| Formula | Symmetry | Case | Functional | Density of electronic states g(E) within roughly 0.4 eV on either side of the Fermi level [states/eV per atom] |
|---|---|---|---|---|
| Si4CSn3 | No. 25 | - | HSE06 | 0.094 |
| Ag7Sn | No. 225 | neutral C at an interstitial site, 32-atom cell | r2SCAN | 0.252 |